Computed values

Crystal  Space group  Case  Method  Remark  Result
TiPdGe  Pnma  DFT-r2SCAN optimised structure, b0 < a0 < c0  LAK  its Fermi surface is small, so slight doping could change this greatly  product ρλ of resistivity and mean free path (constant mean free path, along a) 201 ×10⁻¹⁶ Ω m²; product ρλ of resistivity and mean free path (constant mean free path, along b) 129 ×10⁻¹⁶ Ω m²; product ρλ of resistivity and mean free path (constant mean free path, along c) 177 ×10⁻¹⁶ Ω m²; product ρλ of resistivity and mean free path (constant mean free path, from the conductivity's mean over directions) 163 ×10⁻¹⁶ Ω m²
cleavage by aqueous HF of the Ti–N bond in a Ti(OH)3-NH2 cluster modeling the oxidized surface of titanium nitride  -  1 M etchant, 3 more waters treated explicitly, bond from the metal to the incoming group forms first  ωB97M-V/SMD//B3LYP-D4  this method missed its lab check; the metal has fewer neighbors than in many solids, so may react far more easily than its film; the metal may hold too few waters; ωB97M-V's barriers on metals are below measured ones  Gibbs energy barrier at 25 °C (largest rise from the reactants or any minimum reached first) 33.1 kJ/mol; log10 of the Eyring rate per bond in s⁻¹ (25 °C, 1 mol/L of etchant) 7.0